- the aqueous half-reaction [TiCl5(H2O)]⁻ + e⁻ ⇌ [TiCl5(H2O)]²⁻: PBE0-D3(BJ)/SMD//B3LYP-D4 with 12 explicit outer waters (remark: the method's mean absolute error on like measurements is 0.19 V) standard reduction potential E° versus the standard hydrogen electrode 0.41 V
- B diffusion in bulk Cu: r2SCAN (remark: this method missed its lab check) Arrhenius activation energy for diffusion, including any point-defect formation term 0.96 eV
- the reaction Ru(dmbd)(CO)3* → Ru(CO)3* + dmbd* on Al-terminated RuAl(100) precovered with 1.2 dmbd per nm², 1.61 nm² cell, dmbd: 2,3-dimethylbutadiene: harmonic transition-state theory on r2SCAN+rVV10//rev-vdW-DF2 (remark: the same calculation in rev-vdW-DF2 missed its lab check on clean surfaces' barriers; may be too fast, as any rise to the separated fragments isn't counted) log₁₀ of the forward rate constant kf (s⁻¹) at 200 °C 5.9, log₁₀ of the forward rate constant kf (s⁻¹) at 300 °C 7.2, log₁₀ of the forward rate constant kf (s⁻¹) at 400 °C 8.2
- hydroxylated monoclinic ZrO2(001), with 7.5 bridging OH per nm², after adsorbing 1.9 HCl per nm², 1.07 nm² cell: HSE06//r2SCAN+rVV10 valence band edge of the top half of the slab, referenced to the vacuum level -7.91 eV, LUMO level of the upper half of the slab relative to vacuum -2.94 eV
- Al2Au in Fm-3m, substitutional zinc on the gold site (ZnAu), rich limits from the elemental reference phases or the onset of spontaneous vacancy formation, neglecting secondary compound phases: RPBE on r2SCAN geometries (remark: not checked against measurements) dissolution energy of Zn from bulk Zn (Au-rich) 1.46 eV, dissolution energy of Zn from bulk Zn (Al-rich) 0.21 eV
- one Pt adatom at the A step of Ir(111), the step with a square microfacet: transition-state theory on r2SCAN+rVV10 (remark: this method missed its lab check on barriers) k_hop,down per path (T = 25 °C) 460000 s⁻¹, k_hop,down per path (T = 100 °C) 9.5e+06 s⁻¹, k_hop,down per path (T = 250 °C) 3e+08 s⁻¹, k_hop,down per path (T = 400 °C) 2e+09 s⁻¹
- non-crystalline In–Ga–Zn oxide with [In]:[Ga]:[Zn] = 3:2:1, O atom (bonded to 1 In, 2 Ga and 1 Zn at 1.95 to 2.18 Å), undefected host, quenched structure no. 3: LAK on r2SCAN geometries (remark: such values missed their lab check; a learned potential made the glass) ¹⁷O quadrupolar coupling constant C_Q -3.08 MHz
- transition state of the gas-phase protolysis Pt(CH3)2(cod) + (CH3)3CNH2 → Pt((CH3)3CNH)(CH3)(cod) + CH4, singlet path; cod: 1,5-cyclooctadiene: ωB97X-D3(BJ) imaginary-mode wavenumber (magnitude) 1612 cm⁻¹, d(Pt–H) of the additional bond between the reactants 2.06 angstrom, MBO of the extra Pt–H bond between the two reactants 0.14, Hirshfeld charge of the first reactant fragment 0.09 e
- rutile TiO2 in P42/mnm, Ga on Ti's site next to interstitial H, charge 0, atom: Ti with 6 O at 1.85 to 2.13 Å and 1 H at 2.37 Å, 2.4 Å from the defect: PBEsol ΔSCF on r2SCAN geometries (remark: such values missed their lab check, which had only other elements) Ti 2p core-level shift (CLS) referenced to the ideal bulk crystal -0.14 eV
- (001) facet of monoclinic-phase HfO2, fluorinated to 7.6 bridging F per nm², F atom (bonded to Cl, and to Hf of the surface) of intact adsorbed ClF3, surface coverage 0.95 nm⁻²: r2SCAN ΔSCF on r2SCAN+rVV10 geometries (remark: not checked against measurements; one of several forms of this termination; the surface is metastable, as it has a lower form; at best metastable, as a reacted form is lower; less sure, as electrons probably drifted into a level that the hole pulls down) F 1s core-level shift relative to F bonded to Cl in gas-phase ClF3 (heavy-atom neighbor at 1.71 Å) -0.75 eV, final-state (screening) part of the F 1s shift (relative to F bonded to Cl in gaseous ClF3, 1.71 Å from its heavy neighbour) -1.68 eV
- product complex of the gas-phase protolysis Ir(CH2CHCHCH2)Cp + HI → Ir(CH2CHCHCH2)I + CpH, singlet state: r2SCAN-D4//ωB97X-D3(BJ) (remark: not checked against measurements) ΔH_298 with respect to the isolated reactants -67.6 kJ mol⁻¹
- GaF3 (bulk) in R-3c, etch reaction GaF3(s) + N2H4(g) → GaF3(N2H4)(g): r2SCAN+rVV10 energy change of the overall reaction per etched atom 1.13 eV
- O2Si in P41212, low cristobalite, (011)[100] shear, all other stress components relaxed: PBEsol (remark: the same calculation in r2SCAN missed its lab check; in r2SCAN an instability sets in before the peak) theoretical strength in shear τth (first local maximum of the Cauchy stress) 16.6 GPa
- gaseous CoEt(CO)4⁺, doublet, cation of: tetracarbonyl(ethyl)cobalt: ωB97X-D3(BJ) net Hirshfeld charge on the Co atom 0.12 e, total Hirshfeld charge of the C₂H₅ ligand 0.08 e, lowest Hirshfeld charge on any carbonyl ligand 0.19 e, Hirshfeld charge of the most positive CO ligand 0.21 e, integrated spin density on the Co atom (Hirshfeld partitioning) 1.05, Hirshfeld spin population on the ethyl ligand -0.11
- c-Si, nitrogen–zinc complex (NSi–ZnSi), M_tot = 1 μ_B at q = 0, M_tot = 0 μ_B at q = -1: HSE06 (remark: from an extrapolated curve; such barriers missed their lab check, and real ones can be far lower) activation barrier for capture of an electron at charge 0, Marcus model 0.75 eV, classical activation energy for hole capture at charge -1, from the CC diagram 0.03 eV, nonradiative hole capture barrier in the Marcus approximation, charge state -1 before capture 0.01 eV
- bare IrO2(110), etch step CCl4(g) → CCl3 (on 1 Ir) + Cl (on 1 Ir), where the CCl3 is held only through its Cl, with no bond from its C to the surface (CCl4 breaking its C-Cl bond), 1.20 nm² cell: transition-state theory on r2SCAN+rVV10 (remark: not checked against measurements) log10(k/s⁻¹) from the adsorbed state at 25 °C 9.9, log10(k/s⁻¹) from the adsorbed state at 250 °C 11.3, log10(k/s⁻¹) from the adsorbed state at 600 °C 12.1
- hexafluorobutadiene adsorbed on fluorinated bixbyite Y2O3(111), with 3.1 bridging F per nm², coverage 0.52 per nm², reacted: split into C4F4 (on O and Y) and 2 × F (on Y), 2 C-F bonds opened: ωB97M-V//r2SCAN+rVV10 (remark: not checked against measurements; other products may be lower) reactive adsorption energy relative to the gas-phase molecule (negative = exothermic) -3.66 eV
- antimony-doped 2H-WS2 (P63/mmc) at a doping level of 3.7×10²⁰ atoms/cm³ (1% S-site substitution), bulk layered material, ordered neutral dopants, lattice constants fixed at pristine r2SCAN+rVV10 values, SOC neglected: LAK on r2SCAN+rVV10 geometries (remark: not checked against measurements) K→H conduction valley energy at fraction 0.25 relative to the conduction band edge (undoped host) 0.163 eV, doping-induced change in the energy of the electron valley at 0.25 along the K→H line above the conduction band edge 0.020 eV
- an extra Sn atom in organosilicate glass (SiCOH) with one methyl group to three Si, charge +2, Fermi level at mid-gap, mean over cells' lowest sites: HSE06 on r2SCAN geometries (remark: not checked against measurements; the glass is a bond-switching model) solution energy relative to an isolated Sn atom 0.15 eV
- clean Pt(111), adsorbed product of the step SiH2Cl* → SiH2* + Cl* (earlier: SiH2Cl2 dissociates at its bond to Cl), surface coverage 0.94 nm⁻²: r2SCAN on r2SCAN+rVV10 geometries (remark: the program warned about the relaxation's electronic state; the product may have lower forms) work function (WF) of the surface with the adsorbed species 5.36 eV
- CHf in Fm-3m, Co dissolved, rich limits from the elemental reference phases or the onset of spontaneous vacancy formation, neglecting secondary compound phases: RPBE on r2SCAN geometries (remark: not checked against measurements) equilibrium interstitial diffusion activation energy Q in the Hf-rich limit, measured from its lowest-energy site 2.91 eV, equilibrium interstitial diffusion activation energy Q in the C-rich limit, measured from its lowest-energy site 3.13 eV
- glassy TiSi2O6, one Ne atom, min.-energy site, 1 cell, d(center–nearest atom) = 3.12 Å in pristine glass, min. contact d(Ne···O) = 3.12 Å: r2SCAN on r2SCAN+rVV10 geometries (remark: not checked against measurements; a learned potential made the glass) E_sol (vs. free gas, < 0 if bound) -0.07 eV
- hexagonal La2O3(0001), clean at the outset, after O→Br exchange of 0.8 O per nm² with 2 Br per O removed, cell area 1.20 nm²: r2SCAN+rVV10 total number of ruptured back bonds in the cell 0
- polar orthorhombic (Pca21) HfO2 with Al on 6.25% of the cation sites and Ta on 6.25% of the cation sites, clamped to the polar phase's (001) plane at 0% biaxial strain, in its own lowest orientation, one quasi-random Hf28Al2Ta2O64 cell: LDA (remark: not checked against measurements) ΔE vs. polar Pca21 film 0.0 meV per formula unit
- 4H-CSi, interstitial silver (Ag_i), 4H polytype, charge 0, spin 1/2, about Cs symmetry, nucleus: Si with 4 C at 1.85 to 1.91 Å and 1 Si at 2.44 Å, 2.44 Å from the atom with the most spin: r2SCAN on HSE06 geometries (remark: this charge is never the stable one; the isotropic part lacks core polarization) Fermi-contact hyperfine coupling a for silicon-29 -20.9 MHz, anisotropic part b of the silicon-29 hyperfine interaction (where A∥ = a + 2b) -0.46 MHz
- (001)-oriented ferroelectric KNbO3 film (P4mm) sandwiched between short-circuited TiN(001) electrodes, 16 cation planes thick, ending in NbO2 below and KO above, rock-salt TiN strained to fit the film, started as one domain, polarized away from the top interface: LDA on r2SCAN+rVV10 geometries (remark: not checked against measurements; the electrode is strained by up to 6.0%; sensitive to the k-mesh; carriers spilled into the film in r2SCAN+rVV10, so barriers and fields reflect a pinned band edge, not the interface) out-of-plane internal field E_int in the film (positive if parallel to the polarization) 0.3 MV/cm
- clean Ru(0001), Cl atom (bonded to Si, and to Ru of the surface; one of 2 alike) of intact adsorbed SiMeCl3, surface coverage 0.99 nm⁻²: PBEsol ΔSCF on r2SCAN+rVV10 geometries (remark: not checked against measurements; at best metastable, as a reacted form is lower) core-level Cl 2p3/2 binding-energy shift (relative to Cl bonded to Si in gaseous SiMeCl3, after adding the adsorbate-free surface's work function) -0.83 eV
- AlMo3 in Pm-3n, vacancy-mediated ruthenium diffusion, occupying the Mo lattice site, associated with a missing Mo atom: PBEsol on r2SCAN geometries (remark: not checked against measurements; an upper bound; activation energies built on it missed their lab check) diffusion barrier along [001] 3.38 eV, upper bound on the migration barrier for three-dimensional diffusion 3.48 eV, E_saddle,max (solute hops) − E_min (solute–vacancy pair) 3.17 eV
- CuAu-type In0.5Ga0.5As, silicon–vacancy complex (SiIn–VIn), In and Ga in alternate (001) planes (the real alloy is mostly random), charge -2, atom: As with 1 Si at 2.39 Å and 2 Ga at 2.51 to 2.52 Å, 2.4 Å from the defect: PBEsol ΔSCF on r2SCAN geometries (remark: such values missed their lab check; one k-point can split like atoms by about 0.3 eV) As 3d core-level shift (CLS) referenced to the ideal bulk crystal -0.47 eV
- non-crystalline Si3N4 with surface concentrations [NH2] = 4.3 nm⁻² and [NH] = 4.3 nm⁻², etch step (*N)2(*NH)SiF + HF(g) + HF(g) → (*N)2SiF2 + *NH2 + HF(g) (HF breaking the Si-N back bond (to *NH), with a second HF as the proton's relay), reacting Si: initial d(Si-F) = 1.61 Å, d(Si-N) = 1.70, 1.78, 1.82 Å, 1.70 Å bond broken, 1.16 nm² supercell: r2SCAN+rVV10 (remark: its edge-sharing tetrahedra may be unusually reactive; one patch of a glass that a learned potential made; one site of one small amorphous model; the path runs on past a lower adduct; the surface is metastable, as it has a lower form) length of the new silicon–fluorine bond in the reaction product 1.65 angstrom, length of the new nitrogen–hydrogen bond in the reaction product 1.00 angstrom
- Mg incorporated at one Si lattice site in the surface plane of NiSi(010) with mixed Ni–Si termination, shortest axis b, longest axis c: r2SCAN+rVV10 on rescaled rev-vdW-DF2 geometries (remark: the same calculation in rev-vdW-DF2 missed its lab check on pure metals) reaction energy ΔE for host + Mg(s) → Mg-substituted host + Si(s) -0.33 eV, ΔE_seg (this site minus the equivalent site at 5.0 Å depth) -1.17 eV
- Si/W(211) (single adatom): transition-state theory on PBEsol (remark: the same calculation in r2SCAN+rVV10 missed its lab check on barriers) single-path hopping rate in the most favourable direction at 25 °C 380 s⁻¹, single-path hopping rate in the most favourable direction at 100 °C 41000 s⁻¹, single-path hopping rate in the most favourable direction at 250 °C 8.5e+06 s⁻¹, single-path hopping rate in the most favourable direction at 400 °C 1.6e+08 s⁻¹